zinc-blende lead monoselenide by r2SCAN+rVV10 (remark: doubtful: the cell is unstable against strain in DFT) => elastic constant C11 36.72 GPa, elastic constant C12 36.28 GPa, elastic constant C44 -8.81 GPa